Computed values

RbFeSe2 (C2/c), V_{Se}^{×}, 32-site supercell | DFT (PBEsol) | net μ_spin per cell 0.000 μ_B | maximum atom-resolved spin moment 2.786 μ_B
BaO2 (Cmce), neutral Ba vacancy (site 2 of 2), 24-atom cell | r2SCAN+D3(BJ)-ATM | net μ_spin per cell 2 μ_B | maximum atom-resolved spin moment 0.212 μ_B
Bi2Sb2SeTe5 (C2/m), V_{Sb}^{×}, 40-site supercell | r2SCAN0 (remark: doubtful) | net μ_spin per cell 0.249 μ_B | maximum atom-resolved spin moment 0.025 μ_B
SiN2 (Pa-3), Ru_{Si}, Ru doping level: 25% | AM05 (remark: doubtful: the moment doesn't fit the electron count, so bands are partly filled on this k-mesh) | net μ_spin per cell 0.950 μ_B | maximum atom-resolved spin moment 0.740 μ_B